Calculated properties

Sr-åkermanite (MgSr2Si2O7), (001) surface by r2SCAN+rVV10 → semilocal electron affinity -1.73 eV, semilocal ionisation energy 3.48 eV
FeGeSi30(010) (P1) by r2SCAN+rVV10 → semilocal electron affinity 4.31 eV, semilocal ionisation energy 5.03 eV
Lu4Zr3O12 (P-1), (111) surface by r2SCAN+rVV10 → semilocal electron affinity 2.05 eV, semilocal ionisation energy 6.62 eV
Ni2Cs4Te5S(31-1) (C2) by r2SCAN+rVV10 (remark: about 0.5 eV more on a face of like energy) → semilocal electron affinity 3.00 eV, semilocal ionisation energy 3.27 eV
CsZn2AlTe4 (P3221), (0001) surface by r2SCAN+rVV10 → semilocal electron affinity 2.79 eV, semilocal ionisation energy 4.49 eV
Nb2O2F3(100) (C2/c) by r2SCAN+rVV10 → semilocal electron affinity 5.29 eV, semilocal ionisation energy 5.60 eV
AgCO2(001) (P21/c) by r2SCAN+rVV10 (remark: the crystal distorts in a learned potential) → semilocal electron affinity 3.45 eV, semilocal ionisation energy 6.13 eV
AlGeAsO6(010) (Pc) by r2SCAN+rVV10 (remark: about 0.6 eV less on a face of like energy) → semilocal electron affinity 6.42 eV, semilocal ionisation energy 8.62 eV
NaBNH5 (Pbca), (001) surface by r2SCAN+rVV10 → semilocal electron affinity 0.55 eV, semilocal ionisation energy 5.06 eV
Al5Mg2Ba2LiN8(100) (P-1) by DFT (r2SCAN) (remark: about 1.7 eV more on a face of like energy) → semilocal electron affinity -0.69 eV, semilocal ionisation energy 2.24 eV
TaLaO4(010) (P2/c) by DFT (r2SCAN) → semilocal electron affinity 2.73 eV, semilocal ionisation energy 7.16 eV
Ni3Se4O15(001) (C2/c) by r2SCAN+U+rVV10 → semilocal electron affinity 4.12 eV, semilocal ionisation energy 7.09 eV
Hf2Sr3O7(010) (Ccce) by r2SCAN+rVV10 (remark: the crystal distorts in a learned potential) → semilocal electron affinity -0.42 eV, semilocal ionisation energy 4.38 eV
IrZnSr2O6(100) (I4/m) by r2SCAN+rVV10 (remark: about 1.1 eV less on a face of like energy) → semilocal electron affinity 5.13 eV, semilocal ionisation energy 5.72 eV
BaSrAl2Ge2N6 (Pc), (010) surface by DFT (r2SCAN) → semilocal electron affinity 0.83 eV, semilocal ionisation energy 4.19 eV
ZnInAsSe (R3m), (11-20) surface by r2SCAN+rVV10 → semilocal electron affinity 4.55 eV, semilocal ionisation energy 5.17 eV